1. isolated Ag adatom on Mo(110) under 1.5% biaxial tensile strain: r²SCAN+rVV10 (remark: not checked against measurements) lowest hopping diffusion barrier 0.190 eV
2. Ru(CH2CHCHCH2)(CO)3 adsorbed on Ru(0001) precovered with 7.5 NH per nm², 1.59 nm² cell: rev-vdW-DF2 (remark: this method missed its lab check on clean surfaces; a ligand is bound by another atom than usual; the layer has a lower arrangement that the search missed) adsorption energy (negative values indicate binding) -2.82 eV
3. single Fe adatom at an A step (with a square microfacet) of Au(111): transition-state theory on PBEsol with r²SCAN+rVV10's prefactor (remark: the same calculation in r2SCAN+rVV10 missed its lab check on barriers; the adatom is metastable, as it's lower once it enters or rearranges the surface; only a scale, as the barrier is under 3 kT) terrace diffusion hop rate per path at 250 °C 2.1e+11 s⁻¹, terrace diffusion hop rate per path at 400 °C 3.5e+11 s⁻¹
4. (001) facet of monoclinic HfO2 hydroxylated to 7.6 bridging OH sites per nm², band of the bend of OH bonded to two Hf (mixed with the Hf-O stretch of OH bonded to two Hf; the 3rd highest in wavenumber of 3 such; one mode per cell) at the reacting site after the step O-H* + O-MoO2Cl* → (O)2MoO2* + HCl (earlier: MoO2Cl2 binds at O-H and loses Cl as HCl), 1.1 nm² cell: r²SCAN+rVV10 (remark: not checked against measurements; the product may have lower forms; less sure, as it couples to atoms that were held) infrared intensity per cell for polarization perpendicular to the surface 30 km/mol
5. transition-state structure for vapor-phase formation of Si(OCH3)2(CH2CH2CH3)(NHSiH2NHSiH2OCH3) from Si(OCH3)3(CH2CH2CH3) and cyclo-(NHSiH2NHSiH2), singlet path, step 2 of 2; second reactant: a molecular model of a silazane ring of two Si; surface modeled: silicon nitride: ωB97X-D3(BJ) imag. freq. (abs. value) 52 cm-1, net charge of the first reactant fragment from Hirshfeld population analysis 0.03 e
6. adsorbed CHOH on Ir(111) (cyclopentadienyl precoverage 1.9 nm⁻²), 1.61 nm² cell: rev-vdW-DF2 (remark: this method missed its lab check on clean surfaces; the layer has a lower arrangement that the search missed; the clean surface's cell may differ in width) change in E_ads with respect to the pristine surface (positive = less strongly bound) 0.15 eV
7. B adatom on bare ZrN(100): r²SCAN+rVV10 (remark: this method missed its lab check on barriers; the program warned about an electronic state) lowest hopping diffusion barrier 2.344 eV
8. β-Si3N4 (P63/m, no. 176), B(Si)–Ge(Si), charge 0, spin 1/2, about Cs symmetry, nucleus: N with 1 B at 1.69 Å, 1 Si at 1.81 Å and 1 Ge at 1.89 Å, with the most spin: r²SCAN on HSE06 geometries ¹⁴N nuclear quadrupole coupling constant 2.37 MHz, net unpaired spin inside the atomic Voronoi polyhedron 0.685 electrons
9. C on Ga's site with added H near the interface of SiO2 on the polar faces of GaN, 3.7 Å into the GaN from interface 1, the Ga face, (0001), of GaN against SiO2: r2SCAN (remark: one site in one model; the passivant doesn't stay bonded at the defect; the same calculation in HSE06 missed its lab check) E_t − E_v (+2/0), GaN 1.27 eV
10. pristine Ta(110) surface, reaction ZnEt* → Zn* + Et* (further dissociation; following ZnEt2 → ZnEt* + Et*; the grafted Zn is bonded to three Ta of the surface), 1.23 nm² cell: r²SCAN+rVV10 transition-state Bader charge of the reacting Ta atom 0.31 e, transition-state Bader charge of the reacting Zn atom -0.09 e, transition-state Bader charge of the reacting C atom -0.48 e
11. the aqueous cleavage of the Si-C bond of SiF3-CH3 (a cluster model of a low-k organosilicate) by water, 6 further explicit waters, in pure water, associative path: ωB97M-V/SMD//B3LYP-D4 (remark: this method missed its lab check) relative electronic energy of the product complex (separated reactants set to zero) -125.4 kJ/mol
12. amorphous In-Ga-Zn oxide (In:Ga:Zn = 1:2:1), O atom (bonded to 1 In, 1 Ga and 1 Zn; 2.92 Å from the defect) at an O vacancy holding one H (charge +1; as H on metal; the missing O was bonded to 1 In and 2 Ga; nearest metals Ga at 1.8 Å, In at 2.3 Å, Zn at 2.8 Å, Zn at 2.8 Å and Zn at 3.1 Å): LAK on r²SCAN geometries (remark: such values missed their lab check; a learned potential made the glass) ¹⁷O quadrupolar coupling constant C_Q 3.56 MHz
13. 4H-SiC, Re(C) defect, 4H polytype, quasi-cubic (k) C site, charge +3, Re relaxed off the site: r2SCAN interatomic distance from Re to each of its 2nd to 3rd nearest C among the neighbours of Re and of its original site 2.48 Å, spring constant for stretching between rhenium and each of the 2nd through 3rd closest carbon atoms adjacent to it or to its initial position 2.2 eV/Å², rhenium–silicon separation for the 4th closest Si in the combined coordination environment of Re and its unrelaxed site 2.69 Å, stretching constant k(Re–Si) for the 4th nearest Si among atoms neighboring Re or its starting site 2.2 eV/Å²
14. chlorinated α-Al2O3(0001), with 5.1 terminal Cl and 5.1 bridging OH per nm², reaction O-H* + BCl3 → O-BCl2* + HCl (first ligand exchange), 1.37 nm² cell: rev-vdW-DF2//r²SCAN+rVV10 (remark: not checked against measurements; other bonds change too) net energy change from isolated reactants to isolated products 0.90 eV, E(adsorbed products before desorption) − E(separated reactants) 0.76 eV, energy cost of releasing the product molecule from the surface into the gas phase 0.14 eV
15. pristine anatase TiO2(101), surface Ti atom (bonded to 5 O, and to F of the adsorbate; 0.8 Å below the adsorbate-free surface's top heavy atom) beside intact adsorbed CHF3, coverage 0.86 per nm²: r²SCAN+rVV10 shortest Ti-O bond distance 1.80 Å, d_max(Ti–O) 2.04 Å, Ti–F bond length to the adsorbate 2.37 Å
16. ordered Hf0.5Zr0.5O2 (Pc, no. 7), F(O)–N(O), polar orthorhombic phase, Hf and Zr in alternate (001) planes, charge +1, spin 1/2, on the O site with 1 Hf and 2 Zr at a mean 2.11 Å and the O site with 2 Hf and 1 Zr at a mean 2.11 Å, about C1 symmetry, nucleus: F with 2 Zr at 2.14 to 2.29 Å and 1 Hf at 2.31 Å, part of the defect, 2.85 Å from the atom with the most spin: PBEsol on HSE06 geometries (remark: this charge is never the stable one; in a test radical the isotropic part was over 25% off the all-electron value) Fermi contact hyperfine constant for ¹⁹F -7.45 MHz, anisotropic ¹⁹F hyperfine constant b (A∥ = a + 2b) 1.73 MHz
17. 2H-AlN, Ge(Al)–v(N), net spin 0 μB at charge 0 and 1 μB at charge -1, in a metastable form at charge 0: r2SCAN (remark: one charge is never the lowest (negative U); this method missed its lab check) (−/0) level relative to the valence band maximum 4.07 eV, (−/0) level's depth below the conduction band minimum 0.84 eV
18. a-GaZnO (Ga:Zn = 2:1), Zn atom (bonded to 4 O at 1.92 to 2.07 Å), defect-free, quenched sample 4: r²SCAN with semicore states (remark: such values missed their lab check; a learned potential made the glass) ⁶⁷Zn quadrupolar coupling constant C_Q 23.7 MHz
19. the reaction Al(CH3CH(CH2)CH3)3I* + ZrI3* → Al(CH3CH(CH2)CH3)2I* + Zr(CH3CH(CH2)CH3)I3* on Al-terminated D023-ZrAl3(110): RPBE//rev-vdW-DF2 (remark: this method puts whole depositions too far uphill; an adsorbate has partly split) Δ_rE for separately adsorbed species 0.03 eV
20. the reaction 9/2 [Cu(iPr-amd)]2(g) + 9 [Al(CH3)2Cl]2(g) → Cu9Al4(s) + 9 Al(iPr-amd)Cl2(g) + 5 Al(CH3)3(g) + 21 CH3(g), iPr-amd: N,N'-diisopropylacetamidinate: optB88-vdW//rev-vdW-DF2 (remark: this method missed its lab check, putting depositions too far uphill) electronic energy change of the reaction, ΔE 29.10 eV, thermodynamic driving force as ΔG of reaction at 200 °C, each gas at 1 bar 10.96 eV, thermodynamic driving force as ΔG of reaction at 300 °C, each gas at 1 bar 7.65 eV, thermodynamic driving force as ΔG of reaction at 400 °C, each gas at 1 bar 4.38 eV
21. otherwise adsorbate-free GaP(110), reaction CH3* + H* → CH4(g) (recombinative desorption) at two bonded surface atoms (Ga-CH3 and P-H), 1.25 nm² cell: r²SCAN+rVV10 saddle-point distance R(C···H) of the bond formed in the reaction 1.58 Å, TS bond length of the scissile Ga-C bond 2.12 Å, TS bond length of the scissile P-H bond 1.71 Å, lower bound on the imaginary barrier frequency ω‡ 1146 cm-1
22. 4-layer GaS stack with AbbA BaaB AccA CaaC stacking, sites lettered from the bottom, anions in capitals: rev-vdW-DF2 with spin-orbit coupling (remark: not checked against measurements) V_2 − V_1 (mean electrostatic potential at each layer's atoms, layers numbered from the bottom) 7.5 mV, V_3 − V_2 (mean electrostatic potential at each layer's atoms, layers numbered from the bottom) -16.6 mV, V_4 − V_3 (mean electrostatic potential at each layer's atoms, layers numbered from the bottom) -7.6 mV
23. adsorbed B atom on the Rh(110) surface, 1.6 B atoms/nm², most stable site: rev-vdW-DF2 B z-coordinate relative to the top atoms of the clean slab (positive towards vacuum) 0.35 Å, distance from the boron atom to its nearest rhodium neighbor 1.99 Å, Bader effective charge of B 0.31 e
24. step NiCl2* + H* → NiCl* + HCl* on NiAl(100) with Al termination: optB88-vdW//rev-vdW-DF2 (remark: the same calculation in rev-vdW-DF2 missed its lab check; freeing the products takes more than this barrier; only an estimate, as no saddle converged; a reactant or product has no intact minimum) activation barrier with respect to the separately adsorbed reactants 2.19 eV
25. PtAl2 (Fm-3m, no. 225), iodine trapped by the platinum vacancy: PBEsol on rescaled r²SCAN geometries (remark: not checked against measurements; the lowest interstitial has a host atom off its site, which may take a high barrier to reach; in the undisturbed crystal it would dissolve less, bind to vacancies much more strongly and perhaps move faster) log₁₀ c_v for 50% I trapping at 100 °C (c_v in vacancies per host atom) -31.1, log₁₀ c_v for 50% I trapping at 400 °C (c_v in vacancies per host atom) -17.1, log₁₀ c_v for 50% I trapping at 800 °C (c_v in vacancies per host atom) -10.6
26. interstitial H close to the interface of HfO2 on the In-terminated (001) surface of InAs, 1.8 Å into the InAs from interface 1, the upper cation-terminated (001) face of InAs against HfO2, bonded to 1 O at charge +1, bonded to 1 In at charge -1: HSE06 (remark: one site in one model; one charge is only metastable; its depth differs with its charge; this method missed its lab check) Fermi level above the amorphous HfO2 VBM at which charge states +1 and -1 have equal formation energy 3.83 eV, E_c − E(+1/-1), amorphous HfO2 1.72 eV
27. otherwise adsorbate-free GaAs(110) surface, reaction CH3* + H* → CH4(g) (recombinative desorption) at two bonded surface atoms (Al-CH3 and As-H), 1.35 nm² cell: ωB97M-V//r²SCAN+rVV10 (remark: r2SCAN+rVV10 missed its lab check on barriers; a higher saddle may lie on the way) ΔE‡ 1.72 eV, reverse barrier height with respect to the products in their adsorbed state 1.78 eV
28. gaseous SiH2ClI, name: chloroiodosilane: binary-encounter-Bethe (BEB) theory on Hartree-Fock orbitals with an ωB97M-V threshold (remark: this method missed its lab check) peak value of the total electron ionisation cross-section Q_ion 12.0 Å²
29. tetragonal MgF2, Pt(i) defect: G0W0@r²SCAN + r²SCAN relaxation energies (remark: a lower state may be missing; spin-orbit coupling matters here, and is left out; less sure for a partly filled d or f shell; an unsure finite-size correction; the host's gap may be too narrow; not converged with the cell's size; not checked against measurements) (2+/3+) level relative to the valence band maximum 3.60 eV, (+/2+) level relative to the valence band maximum 5.29 eV
30. hydroxylated α-cristobalite SiO2(101) (single silanols, 4.9 OH/nm²), band of the O-H stretch of OH bonded to Mo (one mode per cell) at the reacting site after the step O-MoCl3(OH)* + H2O → O-MoCl2(OH)2* + HCl (earlier: MoCl5 binds at O-H and loses Cl as HCl, then H2O replaces the grafted group's Cl with OH, releasing HCl), 1.6 nm² cell: PBEsol (remark: the product may have lower forms) ⟨d⟩ of the stretching bonds 0.980 Å
31. surface-bound CH3N(CH3)CH2CH2 on aluminum-terminated Ni2Al3(10-11): rev-vdW-DF2 (remark: this method missed its lab check) formation energy taking CH4(g), NH3(g) and H2(g) as reference states 1.83 eV
32. SiH3CH3 adsorbed on Co-precovered (5.4 nm⁻²) Si-terminated CoSi2(111), 1.12 nm² cell: rev-vdW-DF2 (remark: an adsorbed state may be short-lived; it may split as it lands) shortest Si–Co bond length between adsorbate and surface 2.35 Å, shortest adsorbate-surface Si-Si bond length 2.84 Å, shortest H–Co bond length between adsorbate and surface 1.53 Å, max. C-H bond length (adsorbate) 1.12 Å, length of the C–Si bond in the adsorbed state 1.90 Å, max. Si-H bond length (adsorbate) 1.86 Å